DFT results

When C interstitial at the asymmetric 22° (10 -9 -1 7)/(5 -11 6 7) grain boundary in hcp Ru (site ranked 74 of 101 by stability with a machine-learned interatomic potential (1 = most stable), 0.84 solute atoms/nm²) is calculated with DFT (PBEsol) (remark: not checked against measurements), the energy of segregation from the most favorable bulk Ru site (negative for exothermic segregation) is -0.24 eV.

We ran DFT (PBEsol) on cluster of 4 Sn atoms on Cu(111) (most stable configuration found, no reaction with the surface) (remark: the same calculation in r2SCAN+rVV10 missed its lab check; a larger cell may hold a lower, longer shape; the program warned about an electronic state) and found that its cohesive energy per atom of the adsorbed cluster, including its bonding to the surface, vs. free atoms (positive = bound) is 4.08 eV.

We ran r²SCAN+rVV10 on wurtzite GaN with Be on 25% of the cation sites and Hf on 25% of the cation sites (stress-free, one quasi-random Ga24Be12Hf12N48 cell) and found that its mass per unit volume is 7.085 g/cc, its effective polar phonon frequency perpendicular to the c axis is 514 cm⁻¹ and its effective polar phonon frequency along the c axis is 388 cm⁻¹.

We ran a collision-limit estimate on ωB97M-V//PBE0-D3(BJ) on the gas-phase reaction SiHF3 → SiHF2 + F (remark: not checked against measurements) and found that its log10 of an upper bound on the high-pressure rate constant in s⁻¹ at 200 °C is -57.0, its log10 of an upper bound on the high-pressure rate constant in s⁻¹ at 300 °C is -43.9 and its log10 of an upper bound on the high-pressure rate constant in s⁻¹ at 400 °C is -34.8.

When a Zn atom (neighbours O at 1.91 and 1.93 Å; H at 1.64 Å; nearest metal Zn at 2.57 Å; 1.64 Å from the defect) at an O vacancy holding one H (charge -1; as H on metal; the missing O was bonded to 4 Zn; nearest metals Zn at 1.1 Å, Zn at 1.6 Å, Zn at 2.2 Å, Zn at 3.2 Å and Zn at 3.3 Å) in a-InGaZnO (In:Ga:Zn = 1:1:4) is calculated with HSE06 ΔSCF on r²SCAN geometries (remark: not checked against measurements; a learned potential made the glass; metals trap two of the electrons, and in HSE06 such forms are almost never as stable as charge +1; includes a lasting rearrangement of the glass; without the cell's charged background, about 0.2 eV higher per unit of positive charge), the Zn 2p core-level binding energy shift relative to the Zn average in the defect-free film is 0.26 eV.

We ran RPBE ΔSCF on r²SCAN+rVV10 geometries on a surface W atom (bonded to 2 N; 0.4 Å below the surface's top heavy atom; one of 8 alike) of bare tetragonal W2N(001), of the β-Mo2N type (remark: its lab check passed, but had no case like this; the surface is metastable, as it has a lower form; its calibration, in a metal, may not carry over) and found that its Fermi-referenced W 4f7/2 XPS binding energy calibrated to a single measured peak is 31.69 eV.

When wurtzite Zn0.67Mg0.33O doped with Sc (4.17% of cation sites), charge-compensated by cation vacancies (2.08% of cation sites) (zero stress, one Zn29Mg16Sc2O48 special quasirandom structure (SQS)) is calculated with DFT (PBEsol) (remark: not checked against measurements), the longitudinal acoustic velocity along c (open circuit) is 6.37 km s⁻¹.

We ran r²SCAN + Landauer transport on Mn substituting for Al at the Σ3 (111)[1-10] symmetric tilt grain boundary in CsCl-type NiAl (3.52 solute atoms per nm²) (remark: this method missed its lab check on pure metals' clean boundaries; what a magnetic solute adds depends strongly on the functional; may not be converged) and found that its RA_↑ is 1.50 fΩ m² and its spin-down RA product is 2.49 fΩ m².

We ran DFT (r2SCAN) on an O atom (bonded to 2 Ga and 1 Zn; 3.54 Å from the defect) at an O vacancy (charge 0; the missing O was bonded to 1 In, 1 Ga and 2 Zn; nearest metals In at 1.7 Å, Zn at 1.9 Å, Zn at 2.1 Å, Ga at 2.6 Å and In at 3.3 Å) in amorphous InGaZnO4 (a-InGaZnO4) (remark: such values missed their lab check; a learned potential made the glass) and found that its ¹⁷O quadrupole coupling C_Q (eQV_zz/h) is 3.27 MHz and its electric-field-gradient (EFG) asymmetry η is 0.59.

When layered hexagonal (held flat) GaN with Zn on 4.17% of the cation sites and Hf on 4.17% of the cation sites (stress-free, one quasi-random Ga44Zn2Hf2N48 cell) is calculated with r²SCAN+rVV10, the effective CN of N is 3.5 and the average bond length of N is 1.948 Å.

When a Zn atom (bonded to 3 O; to 4 O without the defect; 1.96 Å from the defect) at an O vacancy (charge 0; the missing O was bonded to 4 Zn; nearest metals Zn at 1.5 Å, Zn at 1.7 Å, Zn at 2.0 Å, Zn at 2.1 Å and Zn at 2.8 Å) in amorphous Ga-Zn-O with Ga:Zn = 1:5 is calculated with HSE06 on r²SCAN geometries (remark: such values missed their lab check; a learned potential made the glass), the ⁶⁷Zn quadrupolar coupling constant C_Q is 24.3 MHz.

When an inhibitor layer of butanal (bound by butanal → C4H7O* + ½ H2) on bare Mo(110) slab (1.54 nm² surface unit cell) is calculated with r²SCAN+rVV10 (remark: this method missed its lab check on layers' densities and losses), the number of molecules per unit area at saturation (until sites run out or further molecules gain over 1.9 eV less than the first) is 5.9 molecules per nm².

When wurtzite AlN with Zn on 12.5% of the cation sites and Ge on 12.5% of the cation sites (stress-free, one quasi-random Al36Zn6Ge6N48 cell, single domain) is calculated with DFT (LDA) (remark: the same calculation in r2SCAN+rVV10 missed its lab check), the piezoelectric modulus d33 is 4.9 pm/V, the piezoelectric modulus d31 is -2.2 pm/V, the piezoelectric modulus d15 is -3.7 pm/V and the piezoelectric strain coefficient d33,f of a laterally clamped film, along c is 3.62 pm/V.

We ran binary-encounter-Bethe (BEB) theory on Hartree-Fock orbitals with an ωB97M-V threshold on gaseous SiMe3(NCO) (name: (isocyanato)trimethylsilane) (remark: not checked against measurements) and found that its electron-impact ionization rate constant (Maxwellian EEDF, Te = 2 eV) is 2.3e-16 m³/s, its electron-impact ionization rate constant (Maxwellian EEDF, Te = 3 eV) is 2.1e-15 m³/s, its electron-impact ionization rate constant (Maxwellian EEDF, Te = 5 eV) is 1.6e-14 m³/s and its electron-impact ionization rate constant (Maxwellian EEDF, Te = 10 eV) is 9.5e-14 m³/s.

When Ni on Ge's site in zinc-blende GeSi (F-43m) (ordered model, neutral, 1e20 defects/cm³) is calculated with r²SCAN + T-matrix and Boltzmann transport (remark: this method missed its lab check; rough, as its electronic state depends on the k-points; the real, disordered material conducts heat much less well), the mean phonon-defect scattering rate τ⁻¹ at 0.5 THz from the mass perturbation VM alone is 0.00036 ns⁻¹, the mean phonon-defect scattering rate τ⁻¹ at 1 THz from the mass perturbation VM alone is 0.0060 ns⁻¹, the mean phonon-defect scattering rate τ⁻¹ at 1.5 THz from the mass perturbation VM alone is 0.035 ns⁻¹, the mean phonon-defect scattering rate τ⁻¹ at 2 THz from the mass perturbation VM alone is 0.14 ns⁻¹, the mean phonon-defect scattering rate τ⁻¹ at 3 THz from the mass perturbation VM alone is 1.9 ns⁻¹ and the mean phonon-defect scattering rate τ⁻¹ at 4 THz from the mass perturbation VM alone is 4.5 ns⁻¹.

When the reactant complex of the gas-phase reaction HfCp2Cl2 + Si(O)(OSiH3)2 → Hf(OSiCl(OSiH3)2)Cp2Cl (singlet; second reactant: a molecular model of a silanone, which is an Si=O; surface modeled: silica) is calculated with ωB97X-D3(BJ), the entropy change from the isolated reactants at 298 K and 1 bar is -193.2 J/(mol K) and the Hirshfeld partial charge summed over the first reactant's atoms is 0.40 e.

We ran DFT (r2SCAN) on a germanium dangling bond back-bonded to three germanium atoms near the interface of Al2O3 with Ge(001) (0.6 Å into the Ge from interface 2, the lower (001) face of Ge against Al2O3, total charge +1, reaction: Ge-H + H on an anion → bare Ge + H2) (remark: one path at one site in one model; a doubtful saddle; no saddle lies above both ends; a lower spin state wasn't relaxed; not checked against measurements) and found that its energy at the top of the reaction barrier, taking an isolated uncharged dangling bond plus free H2 plus a hole at the germanium valence-band top as zero is 0.52 eV.

We ran HISS + one-dimensional multiphonon theory with HSE06 coupling on a calcium substitutional on aluminum (Ca_Al) in sapphire (aluminum oxide) (N↑ − N↓ equivalent to 1 μB at q = 0 and 0 μB at q = -1) (remark: the carrier changes its orbital on the way; from an extrapolated curve; near or past the s-wave limit, so it only shows fast capture; such values missed their lab check badly, and real capture can be far faster) and found that its hole-capture cross section of the -1 charge state at 300 K, direct multiphonon process is 1.3e-13 cm².

When a freestanding (101)-oriented ZrO2 thin film 8 cation layers thick, cut from the ferroelectric orthorhombic Pca2_1 phase (polar axis c, in-plane lattice relaxed, with areas as cut, with 1 × (OH⁻ added on the positive face and H⁺ added on the negative face) per 37 Å² cell) is calculated with r²SCAN on r²SCAN+rVV10 geometries (remark: not checked against measurements; rough, as the bare film leaves this phase), the ΔE per surface charge pair added by H2O uptake, vs. the bare slab (negative if favorable) is -3.060 eV.

We ran HSE06-D3(BJ)//r²SCAN+rVV10 on the reaction O-Hf(NEtMe)3* + NH2 → O-Hf(NEtMe)2(NMeCHMe)* + NH3 (hydrogen abstraction by a radical; following O-H* + Hf(NEtMe)4 → O-Hf(NEtMe)3* + HNEtMe; the grafted Hf is bonded to one O and one OH of the surface) on hydroxylated (101) surface of α-cristobalite SiO2, 4.9 OH nm⁻², all single silanols (surface cell area 1.63 nm²) (remark: not checked against measurements; no saddle was found) and found that its energetic span δE, max(Ej − Ei) with state j after state i, desorption included is 0.14 eV.

When a suspended (0001)-oriented film, 0.43 nm in thickness, of hexagonal WC (tungsten carbide) (No. 187) (3 atomic layers thick, W-terminated top and bottom, current in the [1-100] direction at 300 K) is calculated with DFT (r2SCAN) (remark: not checked against measurements), the width-normalised Sharvin conductance GSh/W is 2.62 G₀/nm, the ballistic conductance per unit cross-sectional area is 0.477 ×10¹⁵ S/m², the ratio of ballistic conductance per cross-sectional area to that of the bulk is 1.81 and the conductivity relative to bulk at the same constant relaxation time is 2.10.

When oxygen vacancy in TiN(001)/a-Al2O3/TiN(001) stack with oxygen content raised by 5.2 atoms per nm² (in a-Al2O3, 5.9 Å from the outermost atomic plane of the electrode at interface 2, coordinated by 3 Al, 8.6×10¹³ cm⁻²) is calculated with LAK (remark: one site in one model), the defect charge q for the Fermi level at that of the electrode is 2 e and the defect-induced gain in Bader electrons of the electrode is 0.81.

When a carbon antisite on the silicon site neighboring hydrogen at an interstitial site (C_Si–H_i) in 4H-silicon carbide (most stable geometry for each charge state) is calculated with hybrid DFT (HSE06) (remark: its two charges lie on unlike sites or axes; not checked against measurements), the transition level ε(1+/0) measured from the VBM is 1.46 eV, the pressure coefficient of ε(+1/0) − EV is 5 meV/GPa and the pressure coefficient of EC − ε(+1/0) is -3 meV/GPa.

When gaseous RuF2(CO)4⁺ (doublet, cation of: tetracarbonyldifluororuthenium) is calculated with ωB97X-D3(BJ), the Ru–F interatomic distance (central atom to ligand) is 1.881 Å, the minimum center–ligand bond length r(Ru–C) is 2.033 Å, the maximum centre-to-ligand Ru–C distance is 2.050 Å, the minimum C-Ru-C angle is 91 degrees, the θ_max(C–Ru–C) is 171 degrees and the smallest ∠(C–Ru–F) is 85 degrees.